We ran r2SCAN+rVV10 with HSE06 band edges on cubic Li2Se (111) deposited on rhombohedral RbTbSe2 (0001) (remark: 4f levels left out) and found that its VBO (Li2Se relative to RbTbSe2) is -1.34 eV and its CBO (Li2Se relative to RbTbSe2) is -0.203 eV. When Fm-3m Al(111) on Pbcn Rh2O3(001) is calculated with r2SCAN+rVV10, the shortest film–substrate distance is 1.77 angstrom and the interface dipole potential is -1.79 eV. We ran r2SCAN+rVV10 on cubic TiIr3 (100) on a cubic BaZrO3 (100) substrate (remark: this method failed a lab check: work of separation) and found that its work of separation is 2.01 J/m². When tetragonal SnF4 (001) deposited on cubic AlAs (110), coincidence cell 2 is calculated with r2SCAN+rVV10 with HSE06 band edges, the VBO (SnF4 relative to AlAs) is -4.74 eV and the CBO (SnF4 relative to AlAs) is -1.18 eV.